First-principles data

MgZn$_2$Te$_3$ [Cc]; r2SCAN; bulk modulus: 45 GPa
ThW$_2$Si$_2$C [P4/mmm]; r²SCAN+rVV10; bulk modulus: 217 GPa